DFT results

Q: What does PET-OMat-S (machine-learned potential) give for a two-dimensional structure of Se4SnTa (P2/m, #10) (2 monolayers) (remark: doubtful: it includes the strain energy of another functional's geometry)?
A: The cleavage energy E_cl is -0.08 J m⁻².

Task: estimate the PET-MAD-S 1.6+D3(BJ) (machine-learned potential) result for a two-dimensional structure of MoS4W (C2/m, #12) (thickness 1 layer).
Answer: cleavage energy E_cl 0.48 J m⁻²

Task: estimate the PBE+D3(BJ) result for a two-dimensional structure of CdCl6Hf (R3, #146) (3 monolayers).
Answer: cleavage energy E_cl 0.18 J m⁻²

Q: What does rev-vdW-DF2 give for a two-dimensional structure of CoOS (P3m1, #156) (thickness 1 layer)?
A: The cleavage energy E_cl is 0.64 J m⁻².

Task: estimate the CHGNet 0.3.0+D3(BJ) (machine-learned potential) result for a two-dimensional structure of PtS2 (P-3m1, #164) (3 monolayers).
Answer: cleavage energy E_cl 0.67 J m⁻²

Q: What does PBE+D3(BJ) give for a two-dimensional structure of 3R-MoS2 (3 monolayers)?
A: The cleavage energy E_cl is 0.55 J m⁻².

Q: What does MACE-MPA-0+D3(BJ) (machine-learned potential) give for a sheet of SnSSe (P-3m1) (3 layers)?
A: The cleavage energy E_cl is 0.42 J m⁻².

Q: What does PBE+D3(BJ) give for a two-dimensional structure of S4SnZr (P2/m, #10) (2 monolayers)?
A: The cleavage energy E_cl is 0.37 J m⁻².